{"compound": "Sn₃Pb₅", "space_group": "P4̄3m, cubic", "method": "PET-MAD-S 1.6 (machine-learned potential)", "K0 [GPa]": 36}
{"compound": "RuRh₂Ag", "space_group": "P4/mmm, tetragonal", "method": "PBEsol", "K0 [GPa]": 232}
{"compound": "Na2ZnSnTe4", "space_group": "I-4", "method": "PBEsol", "K0 [GPa]": 19}
{"compound": "Lu2Sc3AgSe8", "space_group": "R3m", "method": "PBEsol", "K0 [GPa]": 63}